Simulation summary

Formula  Symmetry  System  Theory  Magnetization M [μ_B/atom]  experiment
VAu4  I4/m  +1.2% (110) biaxial strain  DFT-PBEsol  0.40  unstrained VAu4 (I4/m): saturation moment per atom = 0.2 μB (0 K, approximate value, ordered alloy)
MnAs2PO9  C2/c  -  DFT (r2SCAN)  0.00  -